DFT results

KMoNaS4 [#11] by r2SCAN+rVV10 => mean atomic volume 26.0 Å^3/atom
Ba2Cu4EuLiO8 [#38] by DFT (r2SCAN) => mean atomic volume 13.4 Å^3/atom
C10H10Cl4N4Zn [#15] by r2SCAN+rVV10 => mean atomic volume 11.9 Å^3/atom
La4Pd3Rh [#25] by DFT (r2SCAN) => mean atomic volume 25.1 Å^3/atom
GeNb2Ti [#63] by DFT (r2SCAN) => mean atomic volume 17.3 Å^3/atom
Cl7Cs3Pd [#127] by r2SCAN+rVV10 => mean atomic volume 31.1 Å^3/atom
Cu2SeTe2Zr [#12] by DFT (r2SCAN) => mean atomic volume 24.6 Å^3/atom
CdMgSe2 [#122] by r2SCAN+rVV10 => mean atomic volume 27.2 Å^3/atom
Ag2Ca4Sn [#166] by DFT (r2SCAN) => mean atomic volume 28.9 Å^3/atom
Ga2LaZn3 [#12] by DFT (r2SCAN) => mean atomic volume 18.9 Å^3/atom
Y2Pt4GaSn3 [P-4m2] by DFT (r2SCAN) => mean atomic volume 20.9 Å^3/atom
GeIO6Tl [#149] by DFT (r2SCAN) => mean atomic volume 15.6 Å^3/atom